AlF adsorbed on the Al-terminated Ni$_2$Al$_3$(10$\bar{1}$1) surface / detailed balance with unit sticking on optB88-vdW//rev-vdW-DF2 (remark: the same calculation in rev-vdW-DF2 missed its lab check on binding energies) / common logarithm of the desorption rate coefficient k$_{des}$ in s⁻¹ at 200 °C -4.8 / common logarithm of the desorption rate coefficient k$_{des}$ in s⁻¹ at 300 °C -1.2 / common logarithm of the desorption rate coefficient k$_{des}$ in s⁻¹ at 400 °C 1.2
Al(N(CH3)2)2(iPr-amd) adsorbed on Al/Cu-terminated θ-CuAl2(101), iPr-amd: N,N'-diisopropylacetamidinate / detailed balance with unit sticking on r2SCAN+rVV10//rev-vdW-DF2 (remark: the same calculation in rev-vdW-DF2 missed its lab check on binding energies) / common logarithm of the desorption rate coefficient k$_{des}$ in s⁻¹ at 200 °C -0.8 / common logarithm of the desorption rate coefficient k$_{des}$ in s⁻¹ at 300 °C 3.2 / common logarithm of the desorption rate coefficient k$_{des}$ in s⁻¹ at 400 °C 5.9
AlCl adsorbed on Al/Cu-terminated η2-CuAl(001) (axes b < c < a) / detailed balance with unit sticking on r2SCAN+rVV10//rev-vdW-DF2 (remark: the same calculation in rev-vdW-DF2 missed its lab check on binding energies) / common logarithm of the desorption rate coefficient k$_{des}$ in s⁻¹ at 200 °C -6.1 / common logarithm of the desorption rate coefficient k$_{des}$ in s⁻¹ at 300 °C -2.3 / common logarithm of the desorption rate coefficient k$_{des}$ in s⁻¹ at 400 °C 0.4